When the band of the W-C stretch of C bonded to O, Ru and W (mixed with the skeletal bend at C bonded to O and W; skeletal bend at W bonded to four C and four Ru; 2 modes per cell) at the reacting site after the step W(CO)5* → W(CO)4* + CO* (earlier: W(CO)6 dissociates at its bond to CO) on bare ruthenium (0001) substrate (simulation cell of 1.0 nm²) is calculated with PBEsol (remark: the product may have lower forms), the mean length of the stretching bonds is 2.009 Å.
When an O atom (bonded to C; O-C 1.18 Å; one of 4 alike) of intact adsorbed dicobalt hexacarbonyl tert-butylacetylene on bare Ir(111) slab (surface concentration Γ = 0.63 nm⁻²) is calculated with r2SCAN ΔSCF on r2SCAN+rVV10 geometries (remark: not checked against measurements; partly dissociated, with a bond stretched by over 18%; at best metastable, as a reacted form is lower), the core-level O 1s binding-energy shift (relative to O bonded to C in gaseous CCTBA, after adding the adsorbate-free surface's work function) is -3.02 eV, the initial-state part of the O 1s shift (relative to O bonded to C in gaseous CCTBA, after adding the adsorbate-free surface's work function) is -0.45 eV and the final-state (screening) part of the O 1s shift (relative to O bonded to C in gaseous CCTBA, after adding the adsorbate-free surface's work function) is -2.57 eV.
When Co_Al in corundum (Al2O3) (charge -1, spin 3/2, about C3 symmetry, nucleus: Al with 6 O at 1.81 to 1.98 Å, 3.57 Å from the atom with the most spin, mean of 3 alike) is calculated with HSE06, the quadrupole coupling eQVzz/h of ²⁷Al is -3.81 MHz, the field-gradient asymmetry η is 0.67 and the net spin on the atom (in its Voronoi cell) is 0.001 electrons.
We ran optB86b-vdW on r2SCAN geometries on vacancy-assisted lithium migration in ZrSi2 (Cmcm) (Si-site substitution with a V_Si partner, c < a < b setting) (remark: the same calculation in r2SCAN missed its lab check) and found that its activation energy of diffusion at a fixed vacancy concentration is 1.24 eV.
When the band of the antisymmetric N-C stretch of CH3 bonded to N (3 modes per cell) at the reacting site after the step S-H* + Hf(NMe2)4 → S-Hf(NMe2)3* + HNMe2 on Ge(100)-(2×1), with one SH and one H on each dimer, and every SH on the same side of the row (1.3 nm² cell) is calculated with PBEsol (remark: not checked against measurements; the product may have lower forms), the infrared intensity (per cell, field normal to the surface) is 15 km/mol.
We ran DD-RSH-CAM on Nb_Si in hafnon (HfSiO4) (remark: a further charge may be stable; the carriers may be the host's own; a charge may not be stable; this method missed its lab check) and found that its lowest stable charge is -5 e.
When the gas-phase protolysis W(CH3)4(NH2)2 + NH3 → W(CH3)3(NH2)3 + CH4 is calculated with transition-state theory with Eckart tunneling on PW6B95-D3(BJ)//ωB97X-D3(BJ) (remark: the same calculation in ωB97M-V missed its lab check on rates), the log10 of the rate constant in cm³ molecule⁻¹ s⁻¹ (100 °C, high-pressure limit) is -22.8, the log10 of the rate constant in cm³ molecule⁻¹ s⁻¹ (200 °C, high-pressure limit) is -21.1, the log10 of the rate constant in cm³ molecule⁻¹ s⁻¹ (300 °C, high-pressure limit) is -19.9 and the log10 of the rate constant in cm³ molecule⁻¹ s⁻¹ (400 °C, high-pressure limit) is -19.0.
We ran HSE06 on the W_Hf-Si_Hf associate in m-HfO2 (μ_tot(q = +2) = 0 μB, μ_tot(q = +1) = 1 μB) (remark: the host also self-traps holes; such barriers missed their lab check, and real ones can be far lower) and found that its classical capture barrier from the configuration-coordinate curves (hole capture at charge +1) is 1.55 eV and its Marcus capture barrier (hole capture at charge +1) is 1.39 eV.
We ran binary-encounter-Bethe (BEB) theory on G0W0 levels//ωB97X-D3(BJ) on gaseous GaF3(PMe3) (name: trifluoro(trimethylphosphine)gallium) (remark: not checked against measurements) and found that its total electron-impact ionization cross section at 100 eV is 18.1 Å², its total electron-impact ionization cross section at 200 eV is 15.4 Å², its total electron-impact ionization cross section at 500 eV is 9.73 Å² and its total electron-impact ionization cross section at 1000 eV is 6.12 Å².
We ran r²SCAN on an O atom (bonded to 1 Ga and 2 Zn; 3.38 Å from the defect) at an O vacancy (charge +2; the missing O was bonded to 4 Zn; nearest metals Zn at 2.4 Å, Zn at 2.5 Å, Zn at 2.7 Å, Zn at 2.8 Å and Zn at 3.2 Å) in amorphous GaZnO_x (Ga/Zn = 1/2) (remark: such values missed their lab check; a learned potential made the glass) and found that its quadrupole coupling C_Q of ¹⁷O is 4.95 MHz and its field-gradient asymmetry η is 0.65.
When Al on La's site next to a vacancy of O in hexagonal La2O3 (P-3m1) (charge +1, spin 1/2, on the O site with 6 La at a mean 2.73 Å, about Cs symmetry, nucleus: O with 1 Al at 1.80 Å and 3 La at 2.52 to 2.68 Å, 5.4 Å from the atom with the most spin, mean of 2 alike) is calculated with r2SCAN on HSE06 geometries (remark: in a test radical the isotropic part was over 25% off the all-electron value), the isotropic ¹⁷O hyperfine coupling a is -7.71 MHz and the axial ¹⁷O hyperfine coupling b (A∥ = a + 2b) is -1.65 MHz.
When chlorine interstitial migration in TaB2 (P6/mmm) (Cl adjacent to 2 B and 2 Ta at the highest saddle for diffusion parallel to the (001) plane) is calculated with r²SCAN (remark: the real crystal is probably full of vacancies, unlike this ideal one; rough, from a coarse k-mesh), the relaxation volume is 25.2 Å³.
When V_P near the interface of pseudomorphic In0.5Ga0.5P on GaAs(001) (3.5 Å into In0.5Ga0.5P from interface no. 1, site having 2 Ga and 2 In atoms as bonding partners) is calculated with HSE06 (remark: one site in one model), the net spin moment (charge state 0) is 1 μB, the shortest distance across the vacancy, In-In (charge state 0) is 3.00 Å and the largest Hirshfeld spin of one atom, on Ga (charge state 0) is 0.36 μB.
We ran PBEsol on Mg-segregated Cu(111)/wz-AlN(0001) coincidence interface, Al-terminated (A = 0.72 nm² per solute, coincidence lattice of 13:9 surface meshes, azimuthal rotation 13.9°, AlN strained by -2.2% and -2.2%) (remark: the same calculation in r2SCAN missed its lab check; an idealized interface, with no sites tried inside the AlN; the conductor would break within itself first; includes a transfer of charge that parted faces wouldn't have) and found that its Rice-Wang change in the work of separation per solute atom (negative if embrittling) (solute on the AlN fracture surface) is -0.09 eV.
When a gain peak (mostly the antisymmetric C-H stretch of CH3 bonded to O) in the infrared difference spectrum (after less before, reacting groups only, field normal to the surface, 20 cm-1 line width) of the step O-H* + Hf(MeCp)2Me(OMe) → O-Hf(MeCp)Me(OMe)* + MeCpH on hydroxylated α-cristobalite SiO2(101) (single silanols, 4.9 OH/nm²) (simulation cell of 1.6 nm²) is calculated with r2SCAN+rVV10 (remark: not checked against measurements; the product may have lower forms), the infrared intensity gained (per cell, as that of one line of the same height) is 22 km/mol.
We ran HSE06 on O on N's site with added H near the interface of Si3N4 on the polar faces of Al0.25Ga0.75N (site in Al0.25Ga0.75N, distance to interface 1 = 4.1 Å, Al0.25Ga0.75N(0001) metal face next to Si3N4) (remark: one site in one model; the passivant doesn't stay bonded at the defect; not checked against measurements) and found that its binding energy (positive if bound) relative to interstitial H 5.8 Å into the Al0.25Ga0.75N (Fermi level at the CBM of Al0.25Ga0.75N) is 0.92 eV.